WC predicts that ordered CdS₀.₅Se₀.₅ [Pmn2₁] has a formation energy from the elements of -0.59 eV per atom.
PBEsol predicts that Ba2Zr6BCl17 [I4/m] has a formation energy from the elements of -2.02 eV per atom.
AM05 gives TaTiZnSi [Fmmm] a formation energy from the elements of -0.35 eV per atom.
PW91 gives TiMoC₂ [R-3m] (remark: doubtful: it includes the strain energy of another functional's geometry) a formation energy from the elements of -0.51 eV per atom.
revPBE+D3(BJ) predicts that Ga4AlAs2PSb2 [Cm] (remark: doubtful: it includes the strain energy of another functional's geometry) has a formation energy from the elements of -0.19 eV per atom.
PBE gives KMgZn₃AsO₃ [Amm2] a formation energy from the elements of -1.12 eV per atom.
SevenNet-0 (machine-learned potential) gives ordered Sn₀.₅Si₀.₅O₂ [P-42₁m] a formation energy from the elements of -2.05 eV per atom.
r2SCAN+rVV10 gives thortveitite-type manganese(II) pyrovanadate (remark: doubtful: it includes the strain energy of another functional's geometry) a formation energy from the elements of -2.46 eV per atom.
revPBE predicts that Ga₃Al₂As₄Sb [R3m] (remark: doubtful: it includes the strain energy of another functional's geometry) has a formation energy from the elements of -0.34 eV per atom.
MACE-MPA-0 (machine-learned potential) predicts that WMoSi4 [I41/amd] has a formation energy from the elements of -0.44 eV per atom.
PET-OMAD-S (machine-learned potential) predicts that α-disodium disulfide has a formation energy from the elements of -0.84 eV per atom. As measured, it has a formation enthalpy of -48.1 kcal/mol (298 K).
PBEsol predicts that HfMoN₂ [P-6m2] has a formation energy from the elements of -1.06 eV per atom.
PBEsol predicts that half-Heusler TaFeSb [F-43m] (remark: doubtful: it includes the strain energy of another functional's geometry) has a formation energy from the elements of -0.36 eV per atom.
r²SCAN gives Na₂PtAs₂ [Cmcm] (remark: doubtful: it includes the strain energy of another functional's geometry) a formation energy from the elements of -0.53 eV per atom.
PW91 predicts that anatase hafnium(IV) oxide [I4₁/amd] (remark: doubtful: it includes the strain energy of another functional's geometry) has a formation energy from the elements of -3.67 eV per atom. Experiment gives HfO2 (phase not stated) a formation enthalpy of -266 kcal/mol, or -3.84 eV/atom (298 K).
r²SCAN gives ordered Zr₀.₅Ti₀.₅N [R-3m] a formation energy from the elements of -1.89 eV per atom.
PET-MAD-S 1.6+D3(BJ) (machine-learned potential) predicts that In₆Ga₆As₂PSb₉ [P1] has a formation energy from the elements of -0.24 eV per atom.
PBEsol gives Y₂AlSi₂ [Immm] (remark: doubtful: it includes the strain energy of another functional's geometry) a formation energy from the elements of -0.82 eV per atom.
MACE-MPA-0 (machine-learned potential) gives LaY₃P₄ [I4/mmm] a formation energy from the elements of -1.60 eV per atom.
PBE gives LaSO [Cmce] a formation energy from the elements of -2.66 eV per atom.
PBEsol predicts that CaMgSnPBr₃ [Pmmm] has a formation energy from the elements of -1.14 eV per atom.
PET-MAD-S 1.6 (machine-learned potential) gives aluminium arsenide (AlAs) a formation energy from the elements of -0.61 eV per atom. In the lab, it shows a formation enthalpy of -116.3 kJ/mol (zincblende, 300 K).
WC gives K₄Na₄AsPCl₂ [Pm] a formation energy from the elements of -0.92 eV per atom.
PBEsol gives In2Ga2AlP5 [R3m] a formation energy from the elements of -0.33 eV per atom.
MACE-MPA-0 (machine-learned potential) gives YAuSn [P6₃mc] a formation energy from the elements of -0.85 eV per atom.
PBEsol gives MgCd₄HgSe₃S₃ [Cm] a formation energy from the elements of -0.63 eV per atom.
PET-OMat-S (machine-learned potential) predicts that InBAlAs3 [Imm2] has a formation energy from the elements of -0.01 eV per atom.
optB88-vdW predicts that NbWSe₄ [Cm] (remark: doubtful: it includes the strain energy of another functional's geometry) has a formation energy from the elements of -0.64 eV per atom.
r²SCAN predicts that Fe₂CoNiB₄ [Pm] (remark: doubtful: it includes the strain energy of another functional's geometry) has a formation energy from the elements of -0.22 eV per atom.
PBEsol predicts that tin(IV) oxide (SnO₂) [P3₁21] has a formation energy from the elements of -1.37 eV per atom. As measured, SnO2 (rutile, P42/mnm) has a formation enthalpy of -138.8 kcal/mol.
RPBE+D3 predicts that Sr4Ca4Sn3Ge [Pm] (remark: doubtful: it includes the strain energy of another functional's geometry) has a formation energy from the elements of -0.62 eV per atom.
SevenNet-0+D3(BJ) (machine-learned potential) predicts that ordered GaTe₀.₅Se₀.₅ [R3m] has a formation energy from the elements of -0.42 eV per atom.